First-principles data

Calculations on an isolated sheet of ZrSnF6 (space group P2/c) (1 layer) with rev-vdW-DF2 yield a mean distance to the nearest neighbour of 2.075 Å, a height between the outermost atoms of 4.421 Å, a lattice constant a of 6.607 Å and a lattice constant b of 7.084 Å. Calculations on the (001) surface plane of TiGe2O6 (space group C2) (5.8 Å film) with PBEsol yield an electron affinity of 4.69 eV. Calculations on a neutral tin-on-germanium antisite (Sn(Ge)) (next to 2 Si and 2 Sn) in ordered Sn0.125Si0.375Ge0.5 (space group Pmm2) (32-atom cell) with r²SCAN+rVV10 yield a theoretical widest gap near the Fermi level of 0.344 eV and a theoretical gap between filled and empty levels of 0.344 eV. With r2SCAN, we obtain for the (10-10) surface plane of CuAl2 (space group P-3m1) (12.3 Å film) a work function of 4.16 eV. Calculations on PdIn (space group Pm-3m) with PBEsol yield a volume of 17.1 Å³/atom. Calculations on a palladium-on-nickel substitution (Pd(Ni)) in C15 Ni2Hf (1 in 16) with RPBE (remark: doubtful: it includes the strain energy of another functional's geometry) yield a substitution energy of 0.01 eV. Calculations on a silver-on-cadmium substitution (Ag(Cd)) (site 2 of 2) in ZnHgCdS3 (space group P3m1) (16.7% Ag) with r2SCAN (remark: doubtful) yield a net spin moment of the cell of 0.327 μB and a largest spin moment on one atom of 0.048 μB. Calculations on the (10-10) surface plane of GaIn5N6 (space group P31m) (5.2 Å film) with HSE06 yield an electron affinity of 4.35 eV. Calculations on the (100) surface plane of ordered Hf0.2Zr0.8O2 (space group I4/m) (8.0 Å film) with PBE yield an electron affinity of 3.36 eV. With LDA, we obtain for a neutral Si-on-Ti antisite in TiSi (space group Cmmm) (32-atom cell, Si-rich) (remark: doubtful: it includes the strain energy of another functional's geometry) a formation energy of 0.23 eV. Calculations on the (110) surface of B2 TiRu (space group Pm-3m) (8.7 Å film) with r2SCAN (remark: doubtful: it includes the strain energy of another functional's geometry) yield a surface energy of 2.80 J/m2. With PET-MAD-S 1.6+D3(BJ) (machine-learned potential), we obtain for Bi5SbTe9 (space group Cm) a formation energy of -0.27 eV/atom. Calculations on a neutral oxygen interstitial defect (O(i)) in Zr2N (space group P4_2/mnm) (24-atom cell) with PBEsol yield a largest shift of a host atom of 0.209 Å. Calculations on a (001)-oriented slab of TaC (about 9 Å thick, with Nb for the outermost Ta) with PBEsol yield a density of states within about 0.2 eV of the Fermi level of 0.420 states/eV per atom. Calculations on a substitutional chlorine dopant (Cl(Se)) in Se (space group P3_121) (3.7% Cl) with PBE+D3(BJ) yield a lattice constant a of 4.101 Å, a lattice constant c of 5.091 Å, a mean distance from the doped site to its 2 nearest neighbours of 2.758 Å and a change in volume per atom of 1.322 %. With PBE0@PBE, we obtain for an isolated sheet of CdCl2 (space group P-4m2) (2 layers) an electron affinity of 3.75 eV. Calculations on the (11-20) surface plane of ScInCu2O4 (space group P-3m1) (5.0 Å film) with PBE yield an ionization potential of 4.41 eV. Calculations on Ga2InTl3C3 (space group P-62m) with PBEsol yield a lattice constant a of 6.171 Å, a lattice constant c of 5.121 Å, a density of 8.881 g/cm³, a mean distance to the nearest neighbour of 2.396 Å and a shortest distance between two atoms of 2.000 Å. With PBEsol, we obtain for the (110) surface plane of β-V2Zn2O7 (space group C2/m) (5.0 Å film) a surface energy of 0.42 J/m2. Calculations on an isolated sheet of TaS2 with PBEsol yield a density of states within about 0.4 eV of the Fermi level of 0.425 states/eV per atom. Calculations on ordered In0.5Ga0.5Bi (space group P4_2/nmc) with SevenNet-l3i5 (machine-learned potential) yield a formation energy of 0.05 eV/atom. Calculations on a neutral fluorine vacancy (V(F)) in Ba2F2BrCl (space group P4mm) (24-atom cell) with r2SCAN yield a net spin moment of the cell of 1 μB and a largest spin moment on one atom of 0.032 μB. With PBE, we obtain for L11 CuNi (remark: doubtful) a density of states within about 0.2 eV of the Fermi level of 0.876 states/eV per atom and a spin polarisation near the Fermi level of -23.53 %. With PBE, we obtain for the (11-20) surface plane of GaInAsSb (space group R3m) (4.4 Å film) an ionization potential of 5.03 eV.